crystal	space group	case	functional	remark	substitution energy [eV]
Mg$_2$CrRh$_5$B$_2$	#127	Ga$_\text{B}$ defect, 1 out of 8	DFT-PBEsol	not the ground state	1.59
V$_7$Pd	#139	Ni$_\text{Pd}$ defect, 1 out of 4	r²SCAN+rVV10	-	0.28
stannite Cu$_2$HgSiTe$_4$	-	Pt$_\text{Cu}$ defect, 1 out of 8	PET-OMAD-S+D3(BJ) (machine-learned potential)	-	0.62
rhombohedral BiAlO$_3$	-	Te$_\text{Al}$ defect, 1 out of 8	AM05	doubtful: it includes the strain energy of another functional's geometry	8.91
CaMgAl	#189	Cd$_\text{Al}$ defect (next to 6 Ca and 3 Mg), 1 out of 9	PET-OMat-S (machine-learned potential)	-	-0.36
Y$_2$Pt$_3$Pd$_3$	#47	Zn$_\text{Pt}$ defect (site 3 of 3), 1 out of 12	DFT-PBEsol	-	-0.03
ZrSiC$_2$	#156	In$_\text{Zr}$ defect, 1 out of 9	r²SCAN-L	-	2.79
YSc$_4$O	#63	Ta$_\text{Y}$ defect, 1 out of 4	MACE-MPA-0 (machine-learned potential)	-	-0.04
MgPt$_5$P	#123	Cl$_\text{P}$ defect, 1 out of 4	SevenNet-0 (machine-learned potential)	-	4.89
Ti3C2N	C2/m	Hf substituting for Ti (site 2 of 2), 1 in 15	MACE-MPA-0 (machine-learned potential)	-	0.10
BaSr2Sc2O6	I4/mmm	Ca substituting for Sr, 1 in 6	PET-OMat-S+D3(BJ) (machine-learned potential)	-	0.22
Ti$_3$AuH$_3$	#223	W$_\text{Ti}$ defect, 1 out of 12	MS0	doubtful: it includes the strain energy of another functional's geometry	1.93
cubic antiperovskite Ca$_3$GeO	-	Sb$_\text{Ge}$ defect, 1 out of 8	DFT-PBEsol	doubtful	-0.75
TiNiSi	#189	Ge$_\text{Si}$ defect (next to 3 Ni and 6 Ti), 1 out of 9	r²SCAN+SOC	-	0.44
AuAl$_7$	#225	In$_\text{Al}$ defect (next to 12 Al), 1 out of 56	vdW-DF2	-	1.11
Cr$_2$Ta$_2$C$_3$	#2	W$_\text{Ta}$ defect, 1 out of 10	DFT-PBEsol	-	1.45
LiCuGa$_2$Se$_4$	#121	Zn$_\text{Ga}$ defect, 1 out of 10	r²SCAN+D4	doubtful: it includes the strain energy of another functional's geometry	0.49
NbCrN	#129	Sn$_\text{Cr}$ defect, 1 out of 8	vdW-DF-cx	doubtful: it includes the strain energy of another functional's geometry	2.67
MnIr$_3$	#139	Fe$_\text{Mn}$ defect, 1 out of 8	PET-OMat-S (machine-learned potential)	-	0.46
Cd2ZnS3	P63mc	Hg substituting for Zn, 1 in 6	DFT-r2SCAN	-	1.30
BaIr$_8$P$_4$	#2	S$_\text{P}$ defect, 1 out of 8	DFT (LDA)	doubtful: it includes the strain energy of another functional's geometry	0.89
LaCuS$_2$	#14	Se$_\text{S}$ defect (3-fold site), 1 out of 16	r²SCAN+SOC	doubtful: it includes the strain energy of another functional's geometry	0.29
Heusler MnCo$_2$Ge	-	Ni$_\text{Mn}$ defect, 1 out of 8	PET-OMat-S (machine-learned potential)	-	0.75
HfSi$_2$	#15	Sc$_\text{Hf}$ defect, 1 out of 10	DFT-HSE06	-	-0.17
TiAl3-type TaPd$_3$	-	Mn$_\text{Pd}$ defect (site 1 of 2), 1 out of 27	BEEF-vdW	doubtful: it includes the strain energy of another functional's geometry	0.74
Y4FeGe8	Pmm2	Ga substituting for Ge (site 1 of 8), 1 in 16	DFT-PBEsol	-	0.16
Mg$_2$RuH$_4$	#63	Mn$_\text{Ru}$ defect, 1 out of 8	DFT-r2SCAN	-	1.75
Pt$_5$Cu$_2$Ga	#55	Pd$_\text{Cu}$ defect, 1 out of 8	DFT-PBEsol	-	0.22
Sc$_2$TiN$_3$	#139	P$_\text{N}$ defect (next to 5 Sc and 1 Ti), 1 out of 15	PET-OMat-S (machine-learned potential)	-	3.65
delta-MoN	#186	La$_\text{Mo}$ defect (site 1 of 2), 1 out of 16	WC	doubtful: it includes the strain energy of another functional's geometry	2.42
CdZn$_4$Se$_2$Te$_3$	#8	Bi$_\text{Te}$ defect (next to 3 Cd and 1 Zn), 1 out of 9	SevenNet-l3i5 (machine-learned potential)	-	1.45
CaYRhPd	#216	Li$_\text{Pd}$ defect, 1 out of 8	DFT-r2SCAN	doubtful	1.28